DFT results

- triclinic cupric molybdate (CuMoO₄) (P1̄): DFT (r2SCAN) rms atomic displacement of copper per Cartesian direction at 0 K 0.042 angstrom, rms atomic displacement of molybdenum per Cartesian direction at 0 K 0.034 angstrom, rms atomic displacement of oxygen per Cartesian direction at 0 K 0.059 angstrom
- monoclinic KCu₃Te₂ (C2/m): DFT (r2SCAN) band center of the strongest IR absorption 110 cm-1, I_IR of the strongest band 113 km/mol, total IR intensity 399 km/mol, ω_LO,max 214 cm-1
- tetragonal Ag₂CuSbSe₄ (I4̄2m): r²SCAN+rVV10 average second-order on-site IFC of Ag atoms 54 N/m, average second-order on-site IFC of Cu atoms 67 N/m, average second-order on-site IFC of Sb atoms 170 N/m, average second-order on-site IFC of Se atoms 106 N/m
- trigonal Ca₂(CN₂)F₂ (P3̄m1): DFT (r2SCAN) band center of the strongest IR absorption 2151 cm-1, I_IR of the strongest band 1679 km/mol, total IR intensity 3636 km/mol, ω_LO,max 2217 cm-1
- triclinic AlPSeS₃ (P1): DFT (r2SCAN) specific heat capacity at constant volume c_V (T = 298 K) 0.542 J/g·K
- trigonal Rb₂Hg₇ (P3̄m1): DFT (r2SCAN) ħω_p,a 3.5 eV, ħω_p,c 3.5 eV
- monoclinic BaS₄O₁₃ (C2/c): DFT (r2SCAN) computed band gap 5.7 eV
- tau-manganese aluminum, calculated at 300 K: DFT (r2SCAN) (remark: metallic, and in good metals electrons carry most of the heat; the lattice part leaves out scattering by electrons, so may be too high) κ_e at 300 K (Wiedemann–Franz, PBEsol) 52 W/(m·K), lattice thermal conductivity 28 W/(m·K), isotopically pure κ_ph 28 W/(m·K), κ_L at 100 nm grain size 20 W/(m·K), lattice contribution to the thermal diffusivity 10 mm²/s, volumetric heat capacity at constant volume 2.66 MJ/(m³ K), heat-capacity-weighted relative anharmonic linewidth (% of phonon frequency) 0.60